{"compound": "Ga2TeSSe", "space_group": "Cc", "method": "PBEsol", "mean S–neighbor distance (3 nearest neighbors) [Å]": 2.376, "mean Te–neighbor distance (3 nearest neighbors) [Å]": 2.637}
{"compound": "Bi4SeS3I4", "space_group": "Pm", "method": "r2SCAN", "mean S–neighbor distance (3 nearest neighbors) [Å]": 2.709, "mean Se–neighbor distance (3 nearest neighbors) [Å]": 2.815}
{"compound": "ordered SnTeS0.5Se0.5", "space_group": "Cm", "method": "PBE+D3(BJ)", "mean S–neighbor distance (3 nearest neighbors) [Å]": 2.665, "mean Te–neighbor distance (3 nearest neighbors) [Å]": 2.948}
{"compound": "WMo3S6Te2", "space_group": "Pm", "method": "PBE+D3(BJ)", "mean S–neighbor distance (3 nearest neighbors) [Å]": 2.408}
{"compound": "Ge4SOSeTe", "space_group": "Pm", "method": "rVV10", "mean S–neighbor distance (3 nearest neighbors) [Å]": 2.488, "mean O–neighbor distance (3 nearest neighbors) [Å]": 2.076}